First-principles data

According to r2SCAN+rVV10, Mg-doped wurtzite ZnO with Mg on 33.3% of cation sites (film orientation (0001), biaxial strain +3%, one Zn32Mg16O48 SQS, switching path: uniform, via layered hexagonal) has a spontaneous polarization P_s (half the switched charge along c) of 67.1 μC/cm², an average relative displacement of anions and cations on polarization reversal of 0.957 Å and an effective charge per anion over the polarisation reversal path of -2.09 e.